First-principles data

Formula, Space group, System, Theory, Remark, Result
Ag2(NO3)Br, "Pnma, orthorhombic", "F-on-O substitution, crystallographic site 4c, frac. coords. [0.29, 0.25, 0.71]", r²SCAN with HSE06 band edges, "By its imaginary polar vibration the perfect crystal would distort at 0 K, and these numbers are for the undistorted form", unpaired electrons (charge +1) 0.00; unpaired electrons (charge 0) 1; unpaired electrons (charge -1) 0.00
Cu2SiS3, "Cmc21, orthorhombic", "vacancy on the S sublattice, 8b site (0.16, 0.18, 0.38)", r²SCAN with HSE06 band edges, further charges may be stable, unpaired electrons (charge 0) 0.00; unpaired electrons (charge -1) 1; unpaired electrons (charge -2) 0.00
stannite-type Cu2CdSnSe4, -, Sn antisite on the Cu site, r²SCAN with HSE06 band edges, further charges may be stable, unpaired electrons (charge +3) 0.00; unpaired electrons (charge +2) 1; unpaired electrons (charge +1) 0.00
ScGeSbO6, P42nm, W on Sb's site, r²SCAN with HSE06 band edges, -, unpaired electrons (charge +1) 0.00; unpaired electrons (charge 0) 1